Calculated properties

monoclinic hafnium dioxide (P2_1/c); PBEsol (remark: doubtful: it includes the strain energy of another functional's geometry); energy relative to the fluorite phase -58.71 meV atom⁻¹
m-zirconium oxide; PBEsol; energy relative to the fluorite phase -47.01 meV atom⁻¹